First-principles data

## cubic CdPb3S4 (Pm-3m, no. 221)
DFT-LDA results
ΔHf: -0.57 eV per atom

## orthorhombic ordered Zr0.5Ti0.5Si (Pmc21, no. 26)
r²SCAN results
ΔHf: -0.85 eV per atom

## SrMgO2 (I41/amd)
DFT-LDA results
remark: doubtful: it includes the strain energy of another functional's geometry
ΔHf: -2.90 eV per atom

## Ti4Si3Pt (Cmmm)
optB88-vdW results
remark: doubtful: it includes the strain energy of another functional's geometry
ΔHf: -0.62 eV per atom

## Mg2Nb2IBr7 (Cm)
r²SCAN results
remark: doubtful: it includes the strain energy of another functional's geometry
ΔHf: -1.24 eV per atom

## trigonal TaTi2C2N (P3m1, no. 156)
RPA@r2SCAN results
ΔHf: -1.10 eV per atom

## rhombohedral V5Cr3 (R32, no. 155)
SevenNet-0 (machine-learned potential) results
ΔHf: -0.14 eV per atom

## rhombohedral CaScTeSe (R3m, no. 160)
GGA-PBEsol results
ΔHf: -1.60 eV per atom

## tetragonal KSe4S4 (I-4, no. 82)
HSE results
ΔHf: -0.04 eV per atom

## tetragonal Co4Al3Ge (P4/mmm, no. 123)
PET-OMat-S (machine-learned potential) results
ΔHf: -0.47 eV per atom

## monoclinic Li2SiTe3 (Cc, no. 9)
SevenNet-l3i5 (machine-learned potential) results
ΔHf: -0.55 eV per atom

## tetragonal Nb4VCrMn6 (I4/mmm, no. 139)
MS2 results
remark: doubtful: it includes the strain energy of another functional's geometry
ΔHf: -0.11 eV per atom